DFT results

Formula, System, Theory, Remark, H − H(separated reactants) at 298 K [kJ/mol]
gas-phase adduct of W(NH2)3Cl3 with NH3 preceding protonolysis to W(NH2)4Cl2 and HCl, in the singlet electronic state, r2SCAN-D4//ωB97X-D3(BJ), not checked against measurements, -26.5
gas-phase adduct of RhCl3 with CH3CH2OH preceding protonolysis to Rh(CH3CH2O)Cl2 and HCl, in the singlet electronic state, r2SCAN-D4//ωB97X-D3(BJ), not checked against measurements; a ground state's spin is unsure, -107.8
reactant complex of the gas-phase abstraction Ru(EtCp)(dmpd) + F → Ru(cyclo[C(CHCH3)CHCHCHCH])(dmpd) + HF, "doublet; dmpd: 2,4-dimethylpentadienyl", ωB97M-V//ωB97X-D3(BJ), not checked against measurements, -241.4
reactant complex of the gas-phase oxidative addition Rh(MeCp) + HBr → RhH(MeCp)Br, 2S+1 = 3, ωB97M-V//ωB97X-D3(BJ), not checked against measurements, -55.2
the reactant complex of the gas-phase abstraction Mo(PhMe)2 + CH3 → Mo(cyclo[C(CH2)CHCHCHCHCH])(PhMe) + CH4, doublet, ωB97M-V//ωB97X-D3(BJ), not checked against measurements, -6.0
reactant complex of the gas-phase oxygen transfer NbCp(CO)3 + N2O → NbOCp(CO)3 + N2, in the singlet electronic state, PBE0-D3(BJ)//ωB97X-D3(BJ), not checked against measurements, -27.9
product complex of RhF6 + (CH3)2NNH2 → Rh(CH3N(CH3)NH)F5 + HF (gas-phase protolysis), spin quartet, r2SCAN-D4//ωB97X-D3(BJ), not checked against measurements, -304.0
intermediate (IM) formed from TiF4 and GeH2 en route to the insertion product Ti(GeH2F)F3 in the gas phase, off-path singlet with both the original and the newly formed bonds, PW6B95-D3(BJ)//ωB97X-D3(BJ), not checked against measurements, -70.7
product complex of the gas-phase reaction Hf(MeCp)2(CH3)2 + Si(NH2)4 → Hf(MeCp)(CH3)2(NH2) + Si(NH2)3(cyclo[C(CH3)CHCHCHCH]), singlet; second reactant: a molecular model of an amino group; surface modeled: silicon nitride, PW6B95-D3(BJ)//ωB97X-D3(BJ), not checked against measurements, 83.8
product complex of the gas-phase silylation Ir(acac)3 + SiH4 → Ir(SiH3)(acac)2 + Hacac, "singlet; Hacac: acetylacetone (enol), acac: acetylacetonate", PW6B95-D3(BJ)//ωB97X-D3(BJ), not checked against measurements, -26.6
the reactant complex of the gas-phase abstraction ZrCl4 + GeH3 → ZrCl3 + GeH3Cl, doublet, ωB97M-V//ωB97X-D3(BJ), not checked against measurements, -15.8
the product complex of the gas-phase protolysis W((CH3)3CN)2(N(CH3)2)2 + CH3OH → W((CH3)3CN)2(N(CH3)2)(CH3O) + HN(CH3)2, singlet, PBE0-D3(BJ)//ωB97X-D3(BJ), not checked against measurements, -66.6
reactant complex of the protolysis reaction WO2Cl2 + CH3C(O)OH → WO2(CH3C(O)O)Cl + HCl in the gas phase, in the singlet electronic state, PW6B95-D3(BJ)//ωB97X-D3(BJ), not checked against measurements, -63.3
precursor complex in the gas-phase ligand metathesis of MoH2Cl2 with AlH3 giving MoH3Cl and AlH2Cl, 2S+1 = 3, PBE0-D3(BJ)//ωB97X-D3(BJ), not checked against measurements, -145.9
gas-phase adduct of HfCl2F2 with HF preceding protonolysis to HfClF3 and HCl, in the singlet electronic state, PW6B95-D3(BJ)//ωB97X-D3(BJ), not checked against measurements, -32.0
reactant complex of the gas-phase ligand exchange Rh(CH2CHCH2)3 + Al(N(CH3)2)3 → Rh(CH2CHCH2)2(N(CH3)2) + Al(CH2CHCH2)(N(CH3)2)2, in the singlet electronic state, ωB97M-V//ωB97X-D3(BJ), not checked against measurements, -36.2